Simulation summary

DFT-HSE06 run on non-crystalline Ga2O3, Fe(Ga) (remark: this method failed its lab check; a learned potential made the glass) finished: SD of the (+1/0) level above EV over sites = 0.45 eV, SD of the (0/-1) level above EV over sites = 0.31 eV
DFT-HSE06 run on non-crystalline Al2HfO5, Co(Hf) (remark: this method failed its lab check; a learned potential made the glass; often metastable) finished: SD of the (-2/-3) level above EV over sites = 0.20 eV
DFT-HSE06 run on non-crystalline Si4N2O5, Co(i) (remark: this method failed its lab check in oxides; a learned potential made the glass; HSE06 spreads holes too much in silica) finished: SD of the (+2/+1) level above EV over sites = 0.33 eV, SD of the (+1/0) level above EV over sites = 0.98 eV
DFT-HSE06 run on non-crystalline Nb2O5, F(i) (remark: this method failed its lab check; a learned potential made the glass) finished: SD of the (0/-1) level above EV over sites = 0.20 eV
DFT-HSE06 run on non-crystalline TiO2, Si(Ti) (remark: this method failed its lab check; a learned potential made the glass; the carrier often lies away from the defect) finished: SD of the (0/-1) level above EV over sites = 0.08 eV, SD of the (-1/-2) level above EV over sites = 0.07 eV
DFT-HSE06 run on non-crystalline Si2N2O, Ta(Si) (remark: this method failed its lab check in oxides; a learned potential made the glass) finished: SD of the (+1/0) level above EV over sites = 0.53 eV, SD of the (0/-1) level above EV over sites = 0.49 eV, SD of the (+1/-1) level above EV over sites = 0.29 eV
DFT-HSE06 run on non-crystalline SiN1.333, Sn(Si) (remark: this method failed its lab check in oxides; a learned potential made the glass; the carrier often lies away from the defect) finished: SD of the (+1/0) level above EV over sites = 0.21 eV
DFT-HSE06 run on amorphous La2Si2O7, B on Si's site (remark: this method failed its lab check; a learned potential made the glass) finished: SD of the (0/-1) level above EV over sites = 0.22 eV
DFT-HSE06 run on non-crystalline Al2SiO5, Cr(Si) (remark: this method failed its lab check; a learned potential made the glass; HSE06 spreads holes too much in silica) finished: SD of the (+1/0) level above EV over sites = 0.33 eV, SD of the (0/-1) level above EV over sites = 0.45 eV, SD of the (-1/-2) level above EV over sites = 0.44 eV
DFT-HSE06 run on non-crystalline LaAlO3, P(Al) (remark: this method failed its lab check; a learned potential made the glass; the carrier often lies away from the defect) finished: SD of the (+2/+1) level above EV over sites = 0.21 eV, SD of the (+1/0) level above EV over sites = 0.63 eV
DFT-HSE06 run on non-crystalline Zr2Al2O7, V(Al) (remark: this method failed its lab check; a learned potential made the glass) finished: SD of the (-1/-2) level above EV over sites = 0.44 eV, SD of the (-2/-3) level above EV over sites = 0.35 eV, SD of the (-1/-3) level above EV over sites = 0.34 eV
DFT-HSE06 run on non-crystalline InGaZnO4, Cd(Zn) (remark: this method failed its lab check; a learned potential made the glass) finished: SD of the (+1/0) level above EV over sites = 0.20 eV